Crystal	Symmetry	Theory	Result
ZrCe₃Tl₃Se₈	#166	HSE06	calculated band gap 1.42 eV
Ir₃RhY₄	#123	r2SCAN	bare conduction-electron plasma energy E_p 3.83 eV; minimum Drude plasma frequency over polarization directions 3.64 eV; lowest-energy plasmon 11.09 eV; −ε_1/ε_2 at 633 nm 0.85; solar-weighted absorptance of an optically thick sample 36 %; fraction of daylight transmitted by a 10-nm-thick film 47 %
Cu₂V₃WP₆O₂₄	#1	r2SCAN+U	calculated full band gap of the gapped spin channel 3.14 eV
Zn₄Cu₂Pd₃	#12	r2SCAN	formation enthalpy -0.35 eV atom⁻¹
RbEuIrH6	F-43m	r2SCAN	spin splitting between the valence band edges 2.69 eV; opposite-spin conduction band edge above the CBM 0.17 eV
Ba2CrO4	P21/c	r2SCAN+U	C46 -3.8 GPa
BiSn₃Pd₄La₂	#115	r2SCAN	real part of the dielectric constant at a wavelength of 633 nm -4.7; imaginary part of the dielectric function at 633 nm 13
InZnNb₂	#123	r2SCAN	Fermi-level DOS projected onto Nb 4d orbitals (per eV per Nb atom) 0.61; Fermi-level DOS projected onto Zn 3d orbitals (per eV per Zn atom) 0.014; Fermi-level DOS projected onto In 5s orbitals (per eV per In atom) 0.021; Fermi-level DOS projected onto In 5p orbitals (per eV per In atom) 0.098